HSE06 predicts that ZnInGaGeAs4 (I-4) has a magnetic moment of 0.00 μ_B/atom. r²SCAN gives Ag₂MnTeO₆ (P3̄1c) a magnetic moment of 0.00 μ_B/atom. r²SCAN gives K₂Ag (I4/mcm) a magnetic moment of 0.00 μ_B/atom. r²SCAN gives Mg₂CdS₃ (Cmc2₁) a magnetic moment of 0.00 μ_B/atom. r²SCAN predicts that BiCuOTe (P4/nmm) has a magnetic moment of 0.00 μ_B/atom. r²SCAN gives Ca₇Si₂Bi₂ (R3̄m) a magnetic moment of 0.00 μ_B/atom. r²SCAN gives Y₅Ga₂Pb₁₃ (P4/mmm) a magnetic moment of 0.00 μ_B/atom. r²SCAN predicts that TiMoTc₂ (Fm3̄m) has a magnetic moment of 0.00 μ_B/atom. r2SCAN+U predicts that BaNi₄O₈ (R3̄m) has a magnetic moment of 0.00 μ_B/atom. r²SCAN gives Ta₃Be₂GaC (Fd3̄m) a magnetic moment of 0.00 μ_B/atom. r²SCAN predicts that LiLuTi₂O₆ (Pmc2₁) has a magnetic moment of 0.00 μ_B/atom. r²SCAN predicts that Hf₂TcB₂ (P4/mbm) has a magnetic moment of 0.00 μ_B/atom. r2SCAN+rVV10 predicts that Ba₂Sr₂AsPH₂ (P2₁) has a magnetic moment of 0.00 μ_B/atom. r²SCAN gives YGa2Al2 (I4/mmm) a magnetic moment of 0.00 μ_B/atom. r2SCAN+U predicts that MgThV₂O₈ (P2₁) has a magnetic moment of 0.00 μ_B/atom. r²SCAN predicts that ordered Zr₀.₅Ti₀.₅C (R3̄m) has a magnetic moment of 0.00 μ_B/atom.